amorphous HfO2 with 6.7×10¹⁴ OH/cm², reaction OH* + OctPO3H2 → C8H18O3P* + H2O (with further changes of bonds; OctPO3H2 = octylphosphonic acid), supercell area 2.39 nm², p_gas = 10 Pa
functional: transition-state theory on optB88-vdW//r2SCAN+rVV10
remark: r2SCAN+rVV10 missed its lab check on sticking probabilities; a lower path may exist; no saddle was found; one patch of a glass that a learned potential made; with estimated vibrations
log10 of the reaction probability per collision (250 °C): 0.0